Within HSE06 (relaxed in HSE06), hydrogen interstitial (H_i) in amorphous InGaZnO4 (averaged over sites) (remark: a learned potential made the glass; not checked against measurements; the RPA puts such levels lower in energy; some of its traps are shallow in r2SCAN, and may ionise in a larger cell) is found to have a (+1/−1) defect level below the bottom of the conduction band of -0.66 eV and an energy of the conduction band minimum relative to the (+1/-1) transition level, after any downhill hop at each charge of -0.67 eV.